Calculated properties

r2SCAN meta-GGA predicts that Zr<sub>6</sub>Rh<sub>16</sub>Si<sub>7</sub> (space group Fm-3m) has a bulk modulus K of 228 GPa.
r2SCAN meta-GGA predicts that La<sub>4</sub>Ag<sub>3</sub>Si (space group P4/mmm) has an ε″ (interband, 3 eV) of 9.8 and an ε″ (interband, 5 eV) of 6.2.
r2SCAN meta-GGA predicts that Rb<sub>2</sub>Ga<sub>4</sub>O<sub>7</sub> (space group P-31m) has an energy offset between the first and second valence bands of 0.00 eV.
HSE06 hybrid DFT predicts that PdCm2O4 (space group Cmce) has a theoretical energy gap of 1.26 eV.
r²SCAN+rVV10 predicts that C<sub>14</sub>H<sub>11</sub>NO (space group P-1) has a hole effective mass at 19° from the normal to the ac plane of 2.0 m_e and a hole effective mass at 15° from the a axis of 14 m_e.
r²SCAN+rVV10 predicts that HgReO<sub>4</sub>Cl (space group C2/m) has an absolute value of eQV_zz/h at the chlorine nucleus of 46.8 MHz and a frequency of the uppermost Cl NQR line of 23.5 MHz.
r2SCAN meta-GGA predicts that MnZn<sub>2</sub>Ga (space group I4/mmm) has a Mn-site V<sub>zz</sub> of -0.35 ×10²¹ V/m², a (V<sub>xx</sub> − V<sub>yy</sub>)/V<sub>zz</sub> at the Mn site of 0.00, an absolute value of eQV_zz/h at the manganese nucleus of 2.82 MHz, a frequency of the uppermost Mn NQR line of 0.847 MHz, a Zn-site V<sub>zz</sub> of -0.75 ×10²¹ V/m² and a (V<sub>xx</sub> − V<sub>yy</sub>)/V<sub>zz</sub> at the Zn site of 0.00.
r2SCAN meta-GGA predicts that La4Sn2O (space group P21/m) has an elastic modulus c<sub>44</sub> of 26.1 GPa, an elastic modulus c<sub>55</sub> of 23.3 GPa, an elastic modulus c<sub>66</sub> of 13.2 GPa, an elastic modulus c<sub>15</sub> of 19.2 GPa, an elastic modulus c<sub>25</sub> of -3.1 GPa and an elastic modulus c<sub>35</sub> of -7.2 GPa.
r2SCAN meta-GGA gives MnCuAuZn (space group F-43m) a ⟨q<sub>Bader</sub>⟩(Mn) of 0.75 e, a ⟨q<sub>Bader</sub>⟩(Cu) of -0.03 e, a ⟨q<sub>Bader</sub>⟩(Au) of -0.96 e and a ⟨q<sub>Bader</sub>⟩(Zn) of 0.24 e.
r2SCAN meta-GGA gives Co2PdPt2 (space group C2/m) a theoretical energy gap of 0.00 eV.
r²SCAN+U gives Zn3Mn3O8 (space group C2/m) an E<sub>f</sub> of -1.87 eV per atom.
r2SCAN meta-GGA predicts that CrPt<sub>6</sub>Sb (space group P4/mmm) has an unsigned on-site spin magnetic moment (Cr, w/ SOC) of 3.28 μ_B and a total m<sub>s</sub> (with SOC) of 3.73 μB per formula unit.